compound & symmetry & system & functional & lattice constant a [Å] & lattice constant b [Å] & lattice constant c [Å] & density [g/cm³] & mean distance to the nearest neighbour [Å] & mean distance from the Ti site to its first shell of neighbours [Å] \\
\hline
Ti$_2$CoGe$_2$ & C2/m & 15 GPa & r²SCAN & 9.149 & 3.701 & 8.915 & 7.344 & 2.362 & 2.768 \\